Calculated properties

Ta5Pb2C3 (space group R-3m)
functional: PBEsol
density of states within about 0.2 eV of the Fermi level: 0.458 states/eV per atom

Ge<sub>4</sub>SiC (space group No. 156), pressurized to 15 GPa
functional: WC
density of states within about 0.2 eV of the Fermi level: 0.194 states/eV per atom

TiMoTaC3 (space group P3m1), -3% uniaxial strain along [0001], other dimensions held
functional: M11-L
density of states within about 0.2 eV of the Fermi level: 0.408 states/eV per atom

Hf2SnS4Te2 (space group P3m1), -1.6% biaxial strain in the (0001) plane
functional: rev-vdW-DF2
density of states within about 0.2 eV of the Fermi level: 0.361 states/eV per atom
energy relative to the unstrained cell: 5.108 meV/atom
mean in-plane stress, positive in tension: -1.674 GPa

PuS (space group Pm-3m)
functional: HSE06
density of states within about 0.2 eV of the Fermi level: 0.456 states/eV per atom
spin polarisation near the Fermi level: 99.70 %
largest spin moment on one atom: 5.383 μB

Hf<sub>2</sub>FeSi (space group No. 63)
functional: PBEsol
density of states within about 0.2 eV of the Fermi level: 0.487 states/eV per atom
spin polarisation near the Fermi level: 9.52 %
largest spin moment on one atom: 0.532 μB

LaPtPdIn<sub>2</sub> (space group No. 129), with the lattice vectors of LaPtPdAl<sub>2</sub>
functional: PBEsol
density of states within about 0.2 eV of the Fermi level: 0.617 states/eV per atom

MnFeRhGe (space group No. 216), (111) biaxial strain, ε<sub>∥</sub> = -2.4%, ε<sub>⊥</sub> = 0
functional: PBEsol
density of states within about 0.2 eV of the Fermi level: 0.587 states/eV per atom
mean Fermi velocity: 1.840 10⁵ m/s
spin polarisation near the Fermi level: 91.90 %
largest spin moment on one atom: 2.905 μB
magnetocrystalline anisotropy (positive for an easy axis): -0.015 meV/atom
magnetocrystalline anisotropy per volume (positive for an easy axis): -0.204 MJ/m³

W2Ru7Co (space group P3m1)
functional: LDA
density of states within about 0.2 eV of the Fermi level: 0.929 states/eV per atom
spin polarisation near the Fermi level: -1.58 %
largest spin moment on one atom: 0.364 μB

Ag<sub>2</sub>Al (space group No. 15)
functional: PBEsol
density of states within about 0.2 eV of the Fermi level: 0.296 states/eV per atom

RuPt<sub>4</sub>NiSi<sub>4</sub> (space group No. 38), with the lattice vectors of RuPt<sub>4</sub>NiGe<sub>4</sub>
functional: HSE12s
density of states within about 0.2 eV of the Fermi level: 0.314 states/eV per atom

MoRhCo<sub>6</sub> (space group No. 123)
functional: LDA
density of states within about 0.2 eV of the Fermi level: 1.574 states/eV per atom
spin polarisation near the Fermi level: 8.93 %
largest spin moment on one atom: 1.029 μB